First-principles data

gas-phase protolytic ligand exchange between InF3 and HN(CH3)2 forming In(N(CH3)2)F2 and HF | ωB97X-D3(BJ) | reacting In-F bond length in reactant 1 1.92 angstrom | In–F Mayer bond order in the first reactant (reacting bond) 0.91 | In Hirshfeld charge (first reactant) 0.99 e | length of the reacting H–N bond in the second reactant 1.01 angstrom | Mayer bond order (MBO) of the reactive H–N bond in the second reactant 0.98